First-principles data

The (100) surface plane of Ge2TeSe in Pmc21 (top layer GeTe, then GeSe, from the bulk band edges) was studied in r²SCAN+rVV10, where its VBM depth below vacuum equals 4.65 eV.

The (131) surface plane of β-SnS in Cmcm (top layer Sn, then S, from the bulk band edges) was studied in r²SCAN+rVV10, where its VBM depth below vacuum equals 4.46 eV. In the lab, SnS (Pnma) shows an ionisation energy of 4.71 eV (single crystal, 300 K, XPS).

Within HSE06, the (100) surface plane of beta-MnO2 (top layer O, then Mn, from the bulk band edges) is found to have a VBM depth below vacuum of 8.66 eV.

The (100) surface plane of HgZnS2 in P-4m2 (top layer ZnS, then HgS, from the bulk band edges) was studied in HSE06, where its VBM depth below vacuum equals 6.14 eV.

Within r²SCAN+rVV10, the (001) surface plane of InGaAlSb3 in Imm2 (top layer Sb, then Ga, Sb and Al, from the bulk band edges) is found to have a VBM depth below vacuum of 5.28 eV.

The (111) surface plane of RbAg3Te2 in C2/m (top layer Ag, then Te, from the bulk band edges) was studied in r²SCAN+rVV10, where its VBM depth below vacuum equals 4.26 eV.

The (01-12) surface of Cs3Zr7BCl20 in R-3c (ending in 2 Cl over Zr, from the bulk band edges) was studied in r²SCAN+rVV10, where its VBM depth below vacuum equals 4.94 eV.

Within r²SCAN+U, the (0001) surface plane of PbNiF6 in R-3 (top layer a half layer of Ni, then 3 F, from the bulk band edges) is found to have a VBM depth below vacuum of 9.56 eV.

The (13-3) surface plane of Zn3Te2Se in Cc (top layer Zn, then Zn4Te4Se2, from the bulk band edges) was studied in r²SCAN+rVV10, where its VBM depth below vacuum equals 5.51 eV.

The (100) surface plane of PtGaTaO6 in P42nm (top layer 3 O, then PtGaTa, from the bulk band edges) was studied in r²SCAN, where its VBM depth below vacuum equals 7.70 eV.

The (010) surface plane of orthorhombic BaVS3 in Cmc21 (top layer S, then Ba, from the bulk band edges) was studied in HSE06, where its VBM depth below vacuum equals 4.87 eV.

The (10-13) surface plane of InSiSe3 in P-31m (top layer Se, then Se, a half layer of Si, Se, In, Se and Se, from the bulk band edges) was studied in r²SCAN+rVV10, where its VBM depth below vacuum equals 6.07 eV.

Within r²SCAN+rVV10, the (10-1) surface plane of BaYAgSe3 in P21/m (top layer Ba, then Se, from the bulk band edges) is found to have a VBM depth below vacuum of 2.91 eV.

The (30-1) surface plane of Cd2OS in Cm (top layer Cd, then CdO2S2, from the bulk band edges) was studied in HSE06, where its VBM depth below vacuum equals 6.26 eV.

The (120) surface of Ca2PdO4 in Pbam (ending in half a plane of Pd over O, from the bulk band edges) was studied in HSE06, where its VBM depth below vacuum equals 6.25 eV.

The (11-22) surface of Al2(SeO3)3 in P63/m (ending in O (out of SeO) over 2 O (out of 3 O), SeO, 2 Al (out of Al2SeO), SeO (out of Al2SeO), O (out of 3 O), Se (out of SeO) and 3 O, from the bulk band edges) was studied in r²SCAN, where its VBM depth below vacuum equals 7.25 eV.

The (112) surface plane of CaPdF4 in I4/mcm (top layer F, then 2 F, from the bulk band edges) was studied in r²SCAN, where its VBM depth below vacuum equals 6.16 eV.

The (110) surface plane of Zn2GeSiN4 in I-4 (top layer N, then ZnGe, from the bulk band edges) was studied in r²SCAN, where its VBM depth below vacuum equals 6.43 eV.

Within r²SCAN+rVV10, the (100) surface plane of Ga4SbAs3 in P-43m (top layer a half layer of As, then 2 Ga, from the bulk band edges) is found to have a VBM depth below vacuum of 5.05 eV.

The (101) surface of Hg2ZnTe3 in Cc (ending in Te over Hg2ZnTe, from the bulk band edges) was studied in r²SCAN+rVV10, where its VBM depth below vacuum equals 5.12 eV.

Within r²SCAN, the (010) surface plane of Ag3SbS4 in Pmn21 (top layer 2 S, then 2 Ag, from the bulk band edges) is found to have a VBM depth below vacuum of 5.78 eV.

Within r²SCAN+rVV10, the (011) surface of C18H12CuKN2O2 in P-1 (ending in H (out of COH) over H (out of CH2), C (out of CuC2NH), CH (out of C4H), C (out of CH2), N, 2 H (out of CH2), 3 C (out of C4H), CuCNH (out of CuC2NH), CH (out of CH2), C, 2 C, CO (out of COH) and C2H, from the bulk band edges) is found to have a VBM depth below vacuum of 3.75 eV.

Within HSE06, the (010) surface plane of GeSb2Te4 in Pbam (top layer Te, then Sb, from the bulk band edges) is found to have a VBM depth below vacuum of 4.50 eV.

Within HSE06, the (001) surface of AgZn2AlS4 in I-42m (ending in half a plane of Zn over 2 S, from the bulk band edges) is found to have a VBM depth below vacuum of 6.36 eV.

The (211) surface plane of Ruddlesden-Popper NaYTiO4 in Pbcm (top layer Na2O, then 2 O, from the bulk band edges) was studied in r²SCAN, where its VBM depth below vacuum equals 6.26 eV.

Within r²SCAN+rVV10, the (001) surface plane of HgC4N3H5Cl2 in P21/m (top layer H, then C and 2 H, from the bulk band edges) is found to have a VBM depth below vacuum of 5.85 eV.

The (10-10) surface plane of BaMgNiF6 in P-31c (top layer a half layer of Ba2F4, then MgNi, from the bulk band edges) was studied in r²SCAN+U, where its VBM depth below vacuum equals 6.97 eV.

The (10-11) surface plane of Ca3(PO4)2 in R-3m (top layer a half layer of Ca, then Ca and O, from the bulk band edges) was studied in r²SCAN, where its VBM depth below vacuum equals 5.49 eV.

Within r²SCAN, the (121) surface plane of YCrS3 in Pnma (top layer 3 S, then S, from the bulk band edges) is found to have a VBM depth below vacuum of 6.29 eV.

The (01-1) surface plane of C7H8CuIN2O in P-1 (top layer H (out of OH2), then OH (out of OH2) and CH, from the bulk band edges) was studied in HSE06, where its VBM depth below vacuum equals 5.46 eV.

Within HSE06, the (21-1) surface of GeSi15 in P-1 (ending in GeSi15 over GeSi15, from the bulk band edges) is found to have a VBM depth below vacuum of 5.30 eV.

The (100) surface of zinc-blende ZnSe in F-43m (ending in half a plane of Zn over Se, from the bulk band edges) was studied in r²SCAN, where its VBM depth below vacuum equals 5.61 eV. Experiment gives ZnSe (F-43m) an ionisation energy of 6.7 eV (sum of band gap and electron affinity).